Calculated properties

Crystal & Case & Theory & Remark & Shortest bond from adsorbate Ga to surface O [angstrom] & Largest change in Ga-C bond length on adsorption [angstrom] \\
\hline
GaEt3 adsorbed on dried amorphous SiO2, with strained, exposed Si and 1.4 free OH per nm² & non-dissociative adsorption, θ = 0.69 nm⁻² & r²SCAN+rVV10 & one small patch, and a learned potential made the glass; the surface is metastable, as it has a lower form; at best metastable, as a reacted form is lower in r2SCAN+rVV10 & 2.49 & 0.018 \\